Crystal, Space group, Functional, Remark, "Computed Eg(surface, semilocal) [eV]"
defect chalcopyrite ZnAl2Te4, -, a search for surface states (r2SCAN), may differ on a face or cut of like energy, 1.52
YGaN2, Pna21, a search for surface states (r2SCAN), may differ on a face or cut of like energy, 2.51
cristobalite-type BPO4, -, a search for surface states (r2SCAN), -, 6.69
monoclinic Ag3SnAs7, "P2_1/m, No. 11", a search for surface states (r2SCAN), -, 0.20
pyrochlore Nd2Pt2O7, -, a search for surface states (r2SCAN), may differ on a face or cut of like energy; 4f levels left out, 0.00
Ga7AlAs8, F-43m, a search for surface states (r2SCAN), -, 1.08
orthorhombic BaCaSn, "Pnma, No. 62", a search for surface states (r2SCAN), may differ on a face or cut of like energy, 0.51
tetragonal Cd3BeS4, "I-42m, No. 121", a search for surface states (r2SCAN+rVV10), may differ on a face or cut of like energy, 2.13
rhombohedral In3GaO6, "R-3, No. 148", a search for surface states (r2SCAN), may differ on a face or cut of like energy, 1.00
monoclinic Ag3BiSe4, "C2/m, No. 12", "a search for surface states (r2SCAN+rVV10, from the crystal's gap and with no slab)", with no slab calculated, 0.00
monoclinic In2AlP3, "Cc, No. 9", a search for surface states (r2SCAN+rVV10), may differ on a face or cut of like energy, 1.55
orthorhombic Cu2SiTe2Se, "Cmc2_1, No. 36", a search for surface states (r2SCAN+rVV10), -, 0.48
orthorhombic Nb3N2, "Immm, No. 71", "a search for surface states (r2SCAN, from the crystal's gap and with no slab)", with no slab calculated, 0.00
monoclinic ZnPbSbAs, "Cc, No. 9", "a search for surface states (r2SCAN+rVV10, from the crystal's gap and with no slab)", with no slab calculated, 0.00
chalcopyrite CuGaS2, -, a search for surface states (r2SCAN), may differ on a face or cut of like energy, 1.23
wulfenite (PbMoO4), "I4_1/a, No. 88", a search for surface states (r2SCAN), may differ on a face or cut of like energy, 2.86